## TaIr2Ga (space group P4/mmm, tetragonal), neutral vacant tantalum site (VTa), supercell size: 32 atoms
r²SCAN+SOC results
density of states N(E) averaged over approximately E_F ± 0.4 eV: 0.409 states/eV per atom